We ran r2SCAN meta-GGA on Y4Li2InGa (space group R-3m) and found that its enthalpy of formation is -0.40 eV per atom. When ZrTaVMoS8 (space group Pmm2) is calculated with rVV10, the enthalpy of formation is -1.11 eV per atom. We ran HSE06 hybrid DFT on Cu3 Li4 (space group I4/mmm, No. 139) and found that its enthalpy of formation is 0.01 eV per atom. When Eu2 O2 Te1 (space group P-3m1, No. 164) is calculated with MACE-MPA-0 (machine-learned potential), the enthalpy of formation is -2.47 eV per atom.